Simulation summary

DFT-HSE06 run on Bi3InS6 in No. 36, Se atom occupying a S lattice site (Se_{S}) (site 1 of 4), 1 of 24 replaced finished: computed widest gap near the Fermi level = 2.062 eV, computed gap between filled and empty levels = 2.062 eV
evGW@r²SCAN run on Bi3O4Br in No. 123 finished: computed widest gap near the Fermi level = 1.660 eV, computed gap between filled and empty levels = 1.660 eV